DFT results

When the band of the wag of CH2 bonded to C and N (mixed with the umbrella of CH3 bonded to C; 3 modes per cell) at the reacting site after the step N-H* + Hf(NEtMe)4 → N-Hf(NEtMe)3* + HNEtMe on NH₂/H-terminated Si(100)-(2×1) (one of each per dimer, all NH₂ on the same side of the dimer row) (cell area 1.2 nm²) is calculated with DFT-PBEsol (remark: not checked against measurements; the product may have lower forms), the infrared intensity (per cell, field normal to the surface) is 2.4 km/mol.